Simulation summary

loellingite FeAs₂ was studied in DFT (PBEsol), where its average phonon linewidth-to-frequency ratio at 300 K from the Boltzmann transport equation with PBEsol equals 0.3 %, its PBEsol lattice thermal conductivity along the least conductive direction at 300 K equals 36.68 W/m-K, its anisotropy factor of κ_lat at T = 300 K (maximum/minimum, PBEsol functional) equals 1.1, its largest eigenvalue of the κ_l tensor at 300 K (Peierls–Boltzmann equation, DFT-PBEsol) equals 40.81 W/m-K, its MFP above which phonons contribute half of κ_L at 300 K from the Boltzmann transport equation with PBEsol equals 50.8 nm and its orientation-averaged κ_ph at 300 K with all elements monoisotopic, from PBEsol Boltzmann transport equals 38.40 W/m-K.

Within DFT (PBEsol), YAgSe₂ (P3m1) is found to have an average phonon linewidth-to-frequency ratio at 300 K from the Boltzmann transport equation with PBEsol of 6.7 %, a PBEsol lattice thermal conductivity along the least conductive direction at 300 K of 0.73 W/m-K, an anisotropy factor of κ_lat at T = 300 K (maximum/minimum, PBEsol functional) of 1.6, a largest eigenvalue of the κ_l tensor at 300 K (Peierls–Boltzmann equation, DFT-PBEsol) of 1.17 W/m-K, a MFP above which phonons contribute half of κ_L at 300 K from the Boltzmann transport equation with PBEsol of 20.6 nm and an orientation-averaged κ_ph at 300 K with all elements monoisotopic, from PBEsol Boltzmann transport of 1.03 W/m-K.